Simulation summary

r²SCAN+rVV10 predicts that the band of the antisymmetric deformation of CH3 bonded to N (mixed with the umbrella of CH3 bonded to N; 12 modes per cell) at the reacting site after the step La-O-H* + Hf(NMe2)4 → La-O-Hf(NMe2)3* + HNMe2 (earlier: LaCp3 binds at O-H and loses Cp as CpH, then H2O replaces the grafted group's Cp with OH, releasing CpH (twice)) on hydroxylated α-cristobalite SiO2(101) (single silanols, 4.9 OH/nm²) (computational cell 1.6 nm² in area) (remark: such values missed their lab check in r2SCAN+rVV10; other bonds also changed, which the equation doesn't show; the product may have lower forms) has a harmonic wavenumber (intensity-weighted mean) of 1481 cm-1 and a harmonic wavenumber with D in place of H of 1064 cm-1.
HSE predicts that a pair made of B substituting for Si and F in an interstitial position in 4H-SiC (4H polytype, charge -1, spin 1/2, on the quasi-cubic site of Si, about C1 symmetry, nucleus: C with 3 Si at 1.80 to 1.83 Å and 1 F at 1.90 Å, with the most spin) (remark: this charge is never the stable one) has a principal ¹³C hyperfine value (smallest in size) of 12.2 MHz, a principal ¹³C hyperfine value (middle in size) of 12.3 MHz, a principal ¹³C hyperfine value (largest in size) of 186 MHz and a core-polarization part of the isotropic ¹³C hyperfine coupling of -66.3 MHz.